Simulation summary

Formula & System & Theory & Remark & Order of magnitude, log10(k/s⁻¹), of the forward rate with zero-point vibrational energy correction at 125 °C & Order of magnitude, log10(k/s⁻¹), of the forward rate with zero-point vibrational energy correction at 400 °C \\
\hline
O vacancy near the interface of SiO$_2$ on Si$_{0.5}$Ge$_{0.5}$(001) strained to Si & 5.7 Å into the amorphous SiO2 from interface 1, total charge 0, reaction: Si-Si + HF → Si-F + H-Si & HISS + transition-state theory with a kT/h prefactor & one path at one site in one model; the reactants have a lower arrangement; not checked against measurements & -2.2 & 4.2 \\